DFT results

dissociation of adsorbed Ru(CH$_3$C(CH$_2$)CC(CH$_2$)CH$_3$) into Ru* and CH$_3$C(CH$_2$)CC(CH$_2$)CH$_3$* on Ru(10$\bar{1}$1) / rev-vdW-DF2 (remark: this method puts whole depositions too far uphill) / reaction energy E$_{rxn}$, non-interacting separate adsorbates: -0.28 eV
CCN* → CN* + C* on Al/Ir-terminated IrAl(110) / rev-vdW-DF2 (remark: the surface itself rearranges) / d$_{TS}$(C–C) of the breaking bond: 1.83 Å / modulus of the imaginary harmonic frequency of the transition structure on a rigid slab: 307 cm^-1 / q$_{Bader}$(ads) at the TS: -1.22 e / E$_{ZPE}$(TS) − E$_{ZPE}$(IS): -0.06 eV
bare Mo(110) substrate, ordered monolayer of the alkyne C6H10 (R-C≡CH → RCC* + ½ H2, R = butyl), 3.58 molecules per square nanometre, with 1 in the computational cell / optB88-vdW on rev-vdW-DF2 geometries (remark: not checked against measurements) / grafting energy per molecule from the vapour onto the ungrafted surface (favourable when negative): -3.68 eV
the aqueous cleavage of the Zr-O bond of Zr(OH)3-OZr(OH)3 (a cluster model of ZrO2) by HF with H3O⁺, 3 further explicit waters, etchant at 1 mol/L, its parts already together, a path on which the metal first binds the new group / ωB97M-V/C-PCM//B3LYP-D4 (remark: this method missed its lab check; the change with temperature is unreliable; the metal has fewer neighbors than in many solids, so may react far more easily than its film; the metal may hold too few waters; ωB97M-V's barriers on metals are below measured ones; forms with a further bridge, which can be much lower, were left out) / log₁₀(k$_{TST}$/s⁻¹) per bond (80 °C, [preassociated etchant] = 1 M): 4.2
clean alpha-phase Al$_2$O$_3$(0001) substrate after N$_2$O adsorption, adsorbed without dissociation, 0.73/nm² / ωB97M-V//r2SCAN+rVV10 / adsorption energy, defined as E(adsorbate/surface) − E(surface) − E(free adsorbate): -0.78 eV
Re2Al in I4/mmm, 0.2 at.% excess Re / RPBE + transition-state theory with r2SCAN vibrations (remark: the same calculation in r2SCAN missed its lab check on diffusion in compounds; a lower path may exist) / E$_a$ of the formula-unit net-transport diffusivity (not tracer) at 300 °C, ⊥ c: 4.70 eV / log10 D of whole formula units (D in cm²/s, net transport, not tracer) at 100 °C, perpendicular to the c axis: -65.7 / log10 D of whole formula units (D in cm²/s, net transport, not tracer) at 300 °C, perpendicular to the c axis: -43.5 / log10 D of whole formula units (D in cm²/s, net transport, not tracer) at 400 °C, perpendicular to the c axis: -37.4
polar Pca2₁ phase of HfO$_2$ with 6.25 cat.% Ce, stress-free, one Hf$_{30}$Ce$_2$O$_{64}$ SQS, homogeneous ferroelectric reversal along the tetragonal-mediated path / r2SCAN+rVV10 / V$_{TS}$ per cation: 33.59 Å³ / calculated electronic band gap (at the transition state): 2.64 eV
low-density amorphous InGaZnO$_4$ (mass density 5.24 g/cm³) containing an O_i defect, charge -2, as an oxide ion, with O bonded to Ga at 1.82 Å, Ga at 1.96 Å, In at 2.18 Å / r²SCAN (remark: a learned potential made the glass) / highest defect-mode frequency in the harmonic, fixed-host approximation: 706 cm^-1 / Bader charge on that O atom: -1.31 e
zinc-blende GaAs in F-43m, interstitial N, with the pure elements as reservoirs / HSE06 (remark: a lower state may be missing; not checked against measurements) / formation energy for E$_F$ in the middle of the band gap: 3.23 eV / ground-state defect charge for E$_F$ − E$_V$ = E$_g$/2: 0.00 e / formation energy at the VBM for charge state +1: 3.13 eV / formation energy at the VBM for charge state 0: 3.23 eV / formation energy at the VBM for charge state -1: 4.06 eV
gold (Au) in Fm$\bar{3}$m / PBEsol on rescaled r2SCAN geometries (remark: not checked against measurements) / area-normalised bulk conductance in the ballistic limit ([100] direction, 300 K): 0.883 ×10¹⁵ S/m²
amorphous ternary oxide containing indium and gallium in a mole ratio of 3 to 1, O atom (bonded to 3 In; 1.78 Å from the defect) at interstitial H (charge +1; as a hydroxyl; nearest metals In at 2.5 Å, In at 2.6 Å, In at 2.8 Å, In at 2.9 Å and In at 2.9 Å) / LAK on r2SCAN geometries (remark: such values missed their lab check; a learned potential made the glass) / ¹⁷O NMR quadrupolar coupling parameter C_Q: 3.18 MHz
gas-phase reaction BF(OH)2 → BF(OH) + OH / ωB97M(2)//PBE0-D3(BJ) (remark: not checked against measurements) / reaction enthalpy for bond cleavage at 298 K: 620.0 kJ mol⁻¹
clean tungsten (110) surface, reaction [CHO2]* + Hf(NMe2)4 → NMe2* + [CHO2]Hf(NMe2)3* (Hf(NMe2)4 = tetrakis(dimethylamido)hafnium) at a full inhibitor layer of HCOOH (bound by HCOOH → CHO2* + ½ H2; 7.4 per nm²), less one molecule per cell,, surface cell area 1.48 nm² / optB88-vdW//r2SCAN+rVV10 (remark: not checked against measurements) / final-state energy with products adsorbed, relative to reactants at infinite separation: -0.42 eV
wurtzite ZnO with 4.17% Ca on the cation sublattice, zero external stress, random alloy modelled by one Zn$_{46}$Ca$_2$O$_{48}$ SQS / r²SCAN (remark: not checked against measurements) / c-axis longitudinal speed of sound under open-circuit conditions: 6.36 km/s
nitrided SiO2 on Si(001), Si atom (bonded to 1 F at 1.62 Å, 1 N at 1.74 Å and 2 Si at 2.33 to 2.36 Å; bonded to the added F; 1.3 Å into the Si from the interface) at a regular Si-Si bond with added F (charge -1; 1.2 Å into the Si from the interface) in a stack / HSE06 ΔSCF (remark: atoms' shifts narrowly missed their lab check; one small model of the interface; atoms move off their sites; the frozen core made Si's shifts 12% too large in test molecules) / ΔE$_B$(Si 2p) relative to the same atom in the defect-free system: 0.51 eV
an interstitial O2 molecule in amorphous In-Ga-Zn oxide (In:Ga:Zn = 1:3:2), Fermi level at the conduction band minimum, against O2 gas / HISS (remark: a learned potential made the glass; not checked against measurements, and a related check on crystals missed; without dispersion) / standard deviation among sites neighboring voids of the formation energy of the defect with charge 0: 0.32 eV / standard deviation among sites neighboring voids of the formation energy of the defect with charge -1: 0.24 eV / standard deviation among sites neighboring voids of the formation energy of the defect with charge -2: 0.36 eV
gas-phase cleavage of the parent ion PH$_2$Cl⁺ into the fragment ion PH$_2$⁺ and atomic Cl / ωB97M-V//ωB97X-D3(BJ) (remark: not checked against measurements) / D(0 K): 3.39 eV
short-circuited Pd(111)/wurtzite AlN(0001)/Pd(111) capacitor, monodomain ferroelectric 8 cation layers thick, fcc Pd constrained to its in-plane lattice, abrupt interfaces / r2SCAN+rVV10 (remark: this method missed its lab check; includes any change in the interface's bonding) / change in electron barrier height on polarisation reversal (pointing away from the electrode minus towards it): 0.37 eV / change in electron Schottky barrier height on polarization reversal, scaled to a thick film (P away from minus toward the electrode): 0.38 eV / screening length λ$_{eff}$: 0.012 Å
α-cristobalite SiO2(101) with 4.9 single silanols per nm², etch step (*O)3Si(CH3) + HF(g) → (*O)3SiF + CH4(g) (HF replacing CH3), 1.63 nm² cell / HSE06-D3(BJ)//r2SCAN+rVV10 with a CCSD(T) cluster correction (remark: not checked against measurements) / adsorption energy ΔE$_{ads}$ of the unreacted species (more negative = more strongly bound): -0.58 eV / reaction energy from separated reactants to separated products: -1.40 eV / reaction energy ΔE$_r$ (free reactants to adsorbed products, desorption excluded): -1.49 eV / E$_{des}$ of the gaseous product: 0.09 eV
Al(N(CH3)3) adsorbed on Al-terminated Al3Ta(110) / rev-vdW-DF2 (remark: this method missed its lab check) / E$_{form}$ using solid Al and CH$_4$, NH$_3$ and H$_2$ gases as references: 2.25 eV
aqueous Ge(GeH$_3$)(OH)$_2$–H + H2O reaction (Ge–H cleavage, germanium cluster model), microsolvated by 3 additional waters, in pure water, associative channel / ωB97M-V/C-PCM//B3LYP-D4 (remark: this method missed its lab check; in ωB97M-V/SMD it lies below a neighboring minimum, so is no barrier from that side) / first transition-state Gibbs energy referenced to infinitely separated reactants (germanium–oxygen bond formation and 2 hydrogen transfers, 25 °C): 96.9 kJ mol⁻¹
B1-phase AlN with Nd occupying 8.33% of cation sites, zero external stress, random alloy modelled by one Al$_{44}$Nd$_4$N$_{48}$ SQS / r2SCAN+rVV10 / effective coordination of Al atoms: 5.3 / average bond distance of Al to its bonded neighbors: 2.014 Å / effective coordination of Nd atoms: 6.2 / average bond distance of Nd to its bonded neighbors: 2.373 Å / effective coordination of N atoms: 5.0 / average bond distance of N to its bonded neighbors: 2.020 Å
bare C54 TiSi$_2$(001) surface, tetrakis(dimethylamido)hafnium adsorbed on a full inhibitor layer of acetic acid (bound by AcOH → C2H3O2* + H*; 3.2 per nm²), surface cell area 1.57 nm² / r2SCAN+rVV10 (remark: not checked against measurements; the slab has a lower form) / molecular ΔE$_{ads}$ (negative for binding): -1.02 eV
clean, flat fcc Ir(221) surface, 1×1 surface unit cell / r²SCAN / change in the topmost interlayer distance, relative to its unrelaxed value: -8.8 %
hexagonal lanthanum sesquioxide, Sn dopant on a La site, charge-state-specific ground-state geometry / HSE06 (remark: not checked against measurements) / charge-state -1 relaxation volume, Fermi level pinned to the valence band edge: 2.6 Å³ / relaxation volume at charge -1, Fermi level at the bottom of the conduction band: 1.8 Å³ / slope of defect formation energy vs. (001) biaxial tensile strain, charge state -1, Fermi level at VBM: -46 meV/% / strain sensitivity of the charged-state formation energy at the VBM, q = -1, uniaxial tensile stress along [100], signed per unit tensile strain: -8 meV/%
monolayer GeSe in the SnS structure, biaxial strain ε = -4%, uniform polarization switching, fixed cell / r²SCAN (remark: not checked against measurements; the gap closes away from the polar form, so it's sensitive to the k-mesh) / polarization switching barrier: 381.56 meV per 4-atom cell
gas-phase dissociative electron attachment e⁻ + RhCp → Rh⁻ + Cp / B2GP-PLYP-D3(BJ)//ωB97X-D3(BJ) (remark: not checked against measurements; an atom's spin-orbit lowering may be too small) / reaction threshold energy from thermochemistry at 0 K: 2.26 eV
monoclinic (P21/c) Hf0.5Zr0.5O2 with C on 6.25% of the cation sites, stress-free, one quasi-random Hf15Zr15C2O64 cell / r2SCAN+rVV10 / effective coordination of O atoms: 3.1 / average bond distance of O to its bonded neighbors: 2.048 Å
CuS2 in Pnnm / r²SCAN (remark: not checked against measurements) / (ħω_p,a)²: 32.0 eV² / squared Drude plasma frequency (ħω_p)² along b: 19.4 eV² / c-axis Drude plasma energy squared: 23.0 eV²
one N2 molecule on free-standing monolayer 1H-MoS2 with one S vacancy in the upper face, chemisorbed / RPBE-D3(0) on r2SCAN+rVV10 geometries (remark: one such state, which may not be the lowest) / total magnetic moment: 2 μB
Si(100)-(2×1):Cl with one Cl on each dimer atom, etch step (*Si)2(*SiCl)Si• + CH3Cl(g) → (*Si)2(*SiCl)SiCl + CH3(g) (the dangling bond taking Cl from CH3Cl), 1.18 nm² supercell / r2SCAN+rVV10 / equilibrium length of the newly formed Si-Cl bond in the optimized product structure: 2.06 Å
beta-trisilicon tetranitride in P6$_3$/m, interstitial P atom, μ$_i$ = μ$_i$(pure element) for every species / HSE06 (remark: a lower state may be missing; not checked against measurements) / formation energy at the VBM for charge state -3: 17.44 eV